Computed values

Calculations on rhombohedral O24 P6 Sn4 Sr1 (R-3) with DFT (r2SCAN) yield a centre of the most intense infrared absorption band of 1090 cm-1, an infrared intensity I_IR of the strongest IR-active phonon of 7943 km/mol, a total infrared intensity of 27719 km/mol and a largest ω_LO among the polar modes of 1259 cm-1. Calculations on MgGaF5 (C2221) (at 300 K) with DFT (r2SCAN) yield a frequency below which phonons contribute 50% of κ_L in 100 nm grains of 78 cm-1 and a frequency below which phonons contribute 90% of κ_L in 100 nm grains of 244 cm-1.